Calculated properties

free pair of neutral silicon and osmium atoms, lowest-energy electronic state found by scalar-relativistic r2SCAN => highest occupied orbital energy (0.25 Å apart) -4.32 eV, highest occupied orbital energy (0.3 Å apart) -3.20 eV, highest occupied orbital energy (0.35 Å apart) -4.09 eV, highest occupied orbital energy (0.4 Å apart) -3.57 eV, highest occupied orbital energy (0.45 Å apart) -5.21 eV, highest occupied orbital energy (0.5 Å apart) -5.02 eV